We ran r2SCAN+rVV10 on La (P63/mmc) and found that its largest local moment is 0.18 Bohr magnetons, its magnetisation μ$_{0M}$ is 0.00 T, its modulus of the electron spin polarization P(E$_F$) is 0.00 % and its lowest energy among non-FM spin configurations, referenced to FM is -33 meV per magnetic atom.
We ran r2SCAN+U on monoclinic As16 Co7 Cu1 O48 (C2/m, no. 12) (remark: the magnetic order is undecided) and found that its largest local moment is 2.67 Bohr magnetons, its magnetisation μ$_{0M}$ is 0.03 T and its lowest energy among non-FM spin configurations, referenced to FM is -8 meV per magnetic atom.